First-principles data

[PBEsol] Ca₂NbIrO₆ [Fm3̄m]: formation energy = -2.35 eV per atom
[LDA] WTiSi₂C₄ [P3m1], P3m1 ordering, 30% unlike pairs (remark: doubtful: it includes the strain energy of another functional's geometry): formation energy = 0.08 eV per atom
[rev-vdW-DF2] Pd₄Te₃SeCl₈ [Cm]: formation energy = -0.58 eV per atom
[PBEsol] BaLaFeRuO₆ [P4̄2c] (remark: doubtful): formation energy = -2.17 eV per atom
[PBEsol] Hg₄STe₃ [P3m1]: formation energy = -0.10 eV per atom
[PBEsol] ZnCdTeSe [P4/mmm]: formation energy = -0.28 eV per atom
[HSE06] ZrPdGe [P6₃mc]: formation energy = -0.99 eV per atom
[HSE06] LaZnAl₂Sn [I4mm] (remark: doubtful: it includes the strain energy of another functional's geometry): formation energy = -0.42 eV per atom